Calculations on gaseous SbCl2Br (name: bromodichloroantimony) with binary-encounter-Bethe (BEB) theory on Hartree-Fock orbitals with an ωB97M-V threshold (remark: not checked against measurements) yield a σ_ion (total, electron impact, 12 eV) of 0.321 Å², a σ_ion (total, electron impact, 15 eV) of 2.11 Å², a σ_ion (total, electron impact, 20 eV) of 5.75 Å², a σ_ion (total, electron impact, 30 eV) of 10.2 Å², a σ_ion (total, electron impact, 50 eV) of 13.5 Å² and a σ_ion (total, electron impact, 70 eV) of 13.8 Å².
Calculations on gaseous SnBr4 (name: tin tetrabromide) with binary-encounter-Bethe (BEB) theory on Hartree-Fock orbitals with an ωB97M-V threshold (remark: not checked against measurements) yield a σ_ion (total, electron impact, 12 eV) of 0.414 Å², a σ_ion (total, electron impact, 15 eV) of 3.39 Å², a σ_ion (total, electron impact, 20 eV) of 8.42 Å², a σ_ion (total, electron impact, 30 eV) of 14.3 Å², a σ_ion (total, electron impact, 50 eV) of 18.2 Å² and a σ_ion (total, electron impact, 70 eV) of 18.4 Å².
Calculations on gaseous WO2(OH)(OtBu) (name: (tert-butoxo)(hydroxo)dioxotungsten) with binary-encounter-Bethe (BEB) theory on Hartree-Fock orbitals with an ωB97M-V threshold (remark: not checked against measurements; Hartree-Fock's electronic state may differ from DFT's) yield a σ_ion (total, electron impact, 12 eV) of 0.197 Å², a σ_ion (total, electron impact, 15 eV) of 1.04 Å², a σ_ion (total, electron impact, 20 eV) of 4.61 Å², a σ_ion (total, electron impact, 30 eV) of 10.8 Å², a σ_ion (total, electron impact, 50 eV) of 16.8 Å² and a σ_ion (total, electron impact, 70 eV) of 18.7 Å².
With binary-encounter-Bethe (BEB) theory on Hartree-Fock orbitals with an ωB97M-V threshold, we obtain for gaseous GeF2Br (name: bromodifluorogermyl radical) (remark: not checked against measurements) a σ_ion (total, electron impact, 12 eV) of 0.112 Å², a σ_ion (total, electron impact, 15 eV) of 0.839 Å², a σ_ion (total, electron impact, 20 eV) of 2.36 Å², a σ_ion (total, electron impact, 30 eV) of 4.93 Å², a σ_ion (total, electron impact, 50 eV) of 7.21 Å² and a σ_ion (total, electron impact, 70 eV) of 7.85 Å².
Calculations on gaseous AlBr3(C2H4) (name: tribromo(ethylene)aluminium) with binary-encounter-Bethe (BEB) theory on Hartree-Fock orbitals with an ωB97M-V threshold (remark: not checked against measurements) yield a σ_ion (total, electron impact, 12 eV) of 0.634 Å², a σ_ion (total, electron impact, 15 eV) of 3.50 Å², a σ_ion (total, electron impact, 20 eV) of 8.29 Å², a σ_ion (total, electron impact, 30 eV) of 14.3 Å², a σ_ion (total, electron impact, 50 eV) of 18.6 Å² and a σ_ion (total, electron impact, 70 eV) of 19.0 Å².
With binary-encounter-Bethe (BEB) theory on Hartree-Fock orbitals with an ωB97M-V threshold, we obtain for gaseous SiHFClI (name: chlorofluoroiodosilane) (remark: not checked against measurements) a σ_ion (total, electron impact, 12 eV) of 0.706 Å², a σ_ion (total, electron impact, 15 eV) of 2.19 Å², a σ_ion (total, electron impact, 20 eV) of 4.90 Å², a σ_ion (total, electron impact, 30 eV) of 8.54 Å², a σ_ion (total, electron impact, 50 eV) of 11.2 Å² and a σ_ion (total, electron impact, 70 eV) of 11.6 Å².
Calculations on gaseous BMe2(CH2tBu) (name: dimethyl(neopentyl)borane) with binary-encounter-Bethe (BEB) theory on Hartree-Fock orbitals with an ωB97M-V threshold (remark: not checked against measurements) yield a σ_ion (total, electron impact, 12 eV) of 0.280 Å², a σ_ion (total, electron impact, 15 eV) of 1.78 Å², a σ_ion (total, electron impact, 20 eV) of 6.54 Å², a σ_ion (total, electron impact, 30 eV) of 13.7 Å², a σ_ion (total, electron impact, 50 eV) of 19.6 Å² and a σ_ion (total, electron impact, 70 eV) of 20.9 Å².
Calculations on gaseous SiH3(hfac) (name: (hexafluoroacetylacetonato)silane) with binary-encounter-Bethe (BEB) theory on Hartree-Fock orbitals with an ωB97M-V threshold (remark: not checked against measurements) yield a σ_ion (total, electron impact, 12 eV) of 0.162 Å², a σ_ion (total, electron impact, 15 eV) of 0.795 Å², a σ_ion (total, electron impact, 20 eV) of 2.80 Å², a σ_ion (total, electron impact, 30 eV) of 8.30 Å², a σ_ion (total, electron impact, 50 eV) of 14.6 Å² and a σ_ion (total, electron impact, 70 eV) of 17.2 Å².
With binary-encounter-Bethe (BEB) theory on Hartree-Fock orbitals with an ωB97M-V threshold, we obtain for gaseous ZrCl3(OtBu) (name: (tert-butoxo)trichlorozirconium) (remark: not checked against measurements; Hartree-Fock's electronic state may differ from DFT's) a σ_ion (total, electron impact, 12 eV) of 0.366 Å², a σ_ion (total, electron impact, 15 eV) of 2.33 Å², a σ_ion (total, electron impact, 20 eV) of 7.91 Å², a σ_ion (total, electron impact, 30 eV) of 15.8 Å², a σ_ion (total, electron impact, 50 eV) of 22.5 Å² and a σ_ion (total, electron impact, 70 eV) of 24.1 Å².
With binary-encounter-Bethe (BEB) theory on Hartree-Fock orbitals with an ωB97M-V threshold, we obtain for gaseous GaH2F (name: fluorodihydridogallium) (remark: not checked against measurements) a σ_ion (total, electron impact, 12 eV) of 0.0217 Å², a σ_ion (total, electron impact, 15 eV) of 0.337 Å², a σ_ion (total, electron impact, 20 eV) of 1.20 Å², a σ_ion (total, electron impact, 30 eV) of 2.59 Å², a σ_ion (total, electron impact, 50 eV) of 3.90 Å² and a σ_ion (total, electron impact, 70 eV) of 4.36 Å².
With binary-encounter-Bethe (BEB) theory on Hartree-Fock orbitals with an ωB97M-V threshold, we obtain for gaseous GeMe2F2 (name: difluorodimethylgermane) (remark: not checked against measurements) a σ_ion (total, electron impact, 12 eV) of 0.0665 Å², a σ_ion (total, electron impact, 15 eV) of 0.386 Å², a σ_ion (total, electron impact, 20 eV) of 2.05 Å², a σ_ion (total, electron impact, 30 eV) of 5.36 Å², a σ_ion (total, electron impact, 50 eV) of 8.56 Å² and a σ_ion (total, electron impact, 70 eV) of 9.58 Å².
With binary-encounter-Bethe (BEB) theory on Hartree-Fock orbitals with an ωB97M-V threshold, we obtain for gaseous SiF3(OEt) (name: ethoxytrifluorosilane) (remark: not checked against measurements) a σ_ion (total, electron impact, 12 eV) of 0.0208 Å², a σ_ion (total, electron impact, 15 eV) of 0.308 Å², a σ_ion (total, electron impact, 20 eV) of 1.64 Å², a σ_ion (total, electron impact, 30 eV) of 5.14 Å², a σ_ion (total, electron impact, 50 eV) of 8.90 Å² and a σ_ion (total, electron impact, 70 eV) of 10.3 Å².
With binary-encounter-Bethe (BEB) theory on Hartree-Fock orbitals with an ωB97M-V threshold, we obtain for gaseous LaCl3(OMe2) (name: trichloro(dimethyl ether)lanthanum) (remark: not checked against measurements; Hartree-Fock's electronic state may differ from DFT's) a σ_ion (total, electron impact, 12 eV) of 0.525 Å², a σ_ion (total, electron impact, 15 eV) of 3.38 Å², a σ_ion (total, electron impact, 20 eV) of 8.11 Å², a σ_ion (total, electron impact, 30 eV) of 14.5 Å², a σ_ion (total, electron impact, 50 eV) of 20.1 Å² and a σ_ion (total, electron impact, 70 eV) of 21.2 Å².
Calculations on gaseous Nb(vinyl)Cl4 (name: tetrachloro(vinyl)niobium) with binary-encounter-Bethe (BEB) theory on Hartree-Fock orbitals with an ωB97M-V threshold (remark: not checked against measurements; Hartree-Fock's electronic state may differ from DFT's) yield a σ_ion (total, electron impact, 12 eV) of 0.257 Å², a σ_ion (total, electron impact, 15 eV) of 2.05 Å², a σ_ion (total, electron impact, 20 eV) of 6.94 Å², a σ_ion (total, electron impact, 30 eV) of 13.6 Å², a σ_ion (total, electron impact, 50 eV) of 19.0 Å² and a σ_ion (total, electron impact, 70 eV) of 20.1 Å².
Calculations on gaseous SeCl4 (name: selenium tetrachloride) with binary-encounter-Bethe (BEB) theory on Hartree-Fock orbitals with an ωB97M-V threshold (remark: not checked against measurements) yield a σ_ion (total, electron impact, 12 eV) of 0.231 Å², a σ_ion (total, electron impact, 15 eV) of 1.86 Å², a σ_ion (total, electron impact, 20 eV) of 5.58 Å², a σ_ion (total, electron impact, 30 eV) of 10.7 Å², a σ_ion (total, electron impact, 50 eV) of 14.8 Å² and a σ_ion (total, electron impact, 70 eV) of 15.5 Å².
With binary-encounter-Bethe (BEB) theory on Hartree-Fock orbitals with an ωB97M-V threshold, we obtain for gaseous CH2CN (name: cyanomethyl radical) (remark: not checked against measurements) a σ_ion (total, electron impact, 12 eV) of 0.104 Å², a σ_ion (total, electron impact, 15 eV) of 0.467 Å², a σ_ion (total, electron impact, 20 eV) of 1.48 Å², a σ_ion (total, electron impact, 30 eV) of 3.26 Å², a σ_ion (total, electron impact, 50 eV) of 4.90 Å² and a σ_ion (total, electron impact, 70 eV) of 5.35 Å².